Task: estimate the PBEsol result for Te-doped antipolar orthorhombic Pbca ZrO2 with 6.25% of the cation sites occupied by Te (fully relaxed Zr30Te2O64 supercell, one special quasi-random structure) (remark: not checked against measurements).
Answer: relative energy with respect to the ferroelectric Pca2_1 phase -3.0 meV per formula unit

Q: What does r²SCAN+rVV10//rev-vdW-DF2 give for CCHCHCHC adsorbed on Ru(0001) precovered with 3.9 N per nm² (1.02 nm² cell) (remark: the same calculation in rev-vdW-DF2 missed its lab check on clean surfaces; the layer rearranges into a higher form than its reference, and a lower one may exist; the search may have missed a lower arrangement of the layer)?
A: The E_form using CH4 gas and H2 gas as references is 5.38 eV and the ΔE_ads relative to the clean surface (positive = weaker adsorption) is 1.11 eV.

Q: What does r²SCAN-D4/SMD//B3LYP-D4 give for H3O⁺-assisted hydrolysis of TaO(OH)2–OTaO(OH)2 (a cluster mimicking Ta2O5) at the Ta–O bond in water (extra explicit H2O: 4, etchant: 1 mol/L, reaction type: hydrolysis) (remark: this method missed its lab check; includes the metal's uptake of water; the metal may hold too few waters; forms with a further bridge, which can be much lower, were left out)?
A: The Gibbs free energy of association of the separated reactants into the reactant complex at 25 °C is -83.2 kJ mol⁻¹, the ΔG(separated reactants → TS) at 25 °C for Ta–O rupture is -18.1 kJ mol⁻¹ and the G(product complex) − G(separated reactants) at 25 °C is -37.6 kJ mol⁻¹.

Q: What does r²SCAN give for an O atom (of a hydroxyl; neighbours In at 2.08 Å (which has 6 O), In at 2.17 Å (6 O), In at 2.18 Å (6 O); H at 1.058 Å; 1.06 Å from the defect) at interstitial H (charge -1; as a hydroxyl; nearest metals Ga at 2.5 Å, Ga at 2.5 Å, In at 2.5 Å, In at 2.6 Å and In at 2.7 Å) in non-crystalline In-Ga oxide of metal composition In:Ga = 3:1 (remark: such values missed their lab check; a learned potential made the glass; metals trap two of the electrons, and in HSE06 such forms are almost never as stable as charge +1; the sign means little, as η is near 1)?
A: The C_Q(¹⁷O) is 1.35 MHz and the asymmetry η_Q of the quadrupole coupling tensor is 0.64.

Task: estimate the HSE06 ΔSCF on r²SCAN geometries result for an O atom (of a hydroxyl; neighbours Zn at 2.03 Å (which has 4 O), Zn at 2.05 Å (4 O), Zn at 2.17 Å (3 O); H at 0.966 Å; 0.97 Å from the defect) at an O vacancy holding two H (charge +2; as one H on metal and a hydroxyl; the missing O was bonded to 1 In, 2 Ga and 1 Zn; nearest metals Zn at 1.8 Å, In at 2.0 Å, Ga at 2.4 Å, Ga at 2.8 Å and Ga at 3.2 Å) in amorphous phase of In-Ga-Zn-O with 1:2:1 cation stoichiometry (remark: a learned potential made the glass; includes a lasting rearrangement of the glass; without the cell's charged background, about 0.2 eV higher per unit of positive charge).
Answer: O 1s BE shift vs. mean O BE of the defect-free film 2.10 eV

Task: estimate the a collision-limit estimate on r²SCAN-D4//PBE0-D3(BJ) result for the gas-phase reaction Cu(MeCp)2 → Cu(MeCp) + MeCp (remark: not checked against measurements).
Answer: log10 k_∞ (s⁻¹), upper bound, 200 °C -8.4, log10 k_∞ (s⁻¹), upper bound, 300 °C -3.5 and log10 k_∞ (s⁻¹), upper bound, 400 °C -0.1

Q: What does CCSD(T)//ωB97X-D3(BJ) give for the gas-phase dissociative electron attachment e⁻ + SiF2ClI → SiF2Cl⁻ + I (remark: not checked against measurements)?
A: The thermochemical onset at 0 K is 0.64 eV.

Q: What does ωB97M-V/SMD//B3LYP-D4 give for the first transition state in the aqueous cleavage of the Hf-O bond of Hf(OH)3-OAl(OH)2(H2O) (a cluster model of doped or mixed HfO2) by HF with H3O⁺ (3 further explicit waters, etchant at 1 mol/L, its parts already together, a path on which the metal first binds the new group; at this point: Hf-F forms)?
A: The Wiberg bond index (WBI) for the Hf-O bond to the departing group is 0.55, the charge of the central Hf in Knizia's intrinsic atomic orbital scheme is 1.85 e, the q_IAO(leaving O) is -0.81 e and the Wiberg index for the partially formed Hf-F bond is 0.09.

Q: What does r²SCAN+rVV10 on rescaled rev-vdW-DF2 geometries give for substitutional Ta at a site 3.1 Å below the W(100) surface (remark: the same calculation in rev-vdW-DF2 missed its lab check on pure metals)?
A: The Ta-for-W substitution energy vs. solid tantalum and tungsten is -0.47 eV and the impurity segregation energy, E(this site) − E(same site type 4.6 Å deep) is -0.17 eV.

Task: estimate the optB88-vdW//rev-vdW-DF2 result for the reaction MoCp(CO)2(NO)* → Mo(CO)2(NO)* + (Cp)* on Mo(321) precovered with 1.8 (Cp) per nm² (slab cell with a surface area of 1.67 nm²) (remark: the same calculation in rev-vdW-DF2 missed its lab check on clean surfaces' barriers; an adsorbed state may be short-lived; the barrier may be far too high, as the path may not begin at the reactant's lowest pose).
Answer: E_TS − E_IS, with the adsorbed reactant as initial state 1.70 eV

Q: What does r²SCAN+rVV10 give for one indium atom on free-standing monolayer 1H-WSe2 with a vacancy of one tungsten and three of its selenium neighbours (cut from the upper face) (relaxed adsorption geometry, approach from above)?
A: The Bader partial charge of indium is 0.48 e, the m_Hirshfeld(In) is 0.03 μB, the total magnetisation is 1 μB and the nearest-neighbor In–W distance is 3.26 Å.

Task: estimate the B2GP-PLYP-D3(BJ)//ωB97X-D3(BJ) result for the vapor-phase elimination of atomic F from SbH2F to give SbH2 (remark: not checked against measurements).
Answer: bond dissociation energy at 0 K 4.30 eV